[PBEsol] W vacancy on Si-terminated C11b WSi2(001), unreconstructed surface, lowest-energy termination (remark: not checked against measurements; this ideal face wouldn't be stable in equilibrium; may not be converged with the cell's size): effective formation energy with chemical potentials set by the stoichiometric bulk crystal at 300 °C = -0.07 eV